Computed values

compound, space group, method, result
CaNi2Ga3, "P6/mmm, no. 191", DFT-r2SCAN, formation energy per atom -0.45 eV atom⁻¹
NaCdAs, "Pnma, no. 62", DFT-HSE06, calculated energy band gap 0.19 eV
CsAu3Se2, "P-3m1, no. 164", r²SCAN+rVV10, calculated EP at the smallest direct gap 3.66 eV
anti-K2NiF4-type K4OBr2, -, r²SCAN+rVV10, energy relative to the most stable decomposition products 2 meV per atom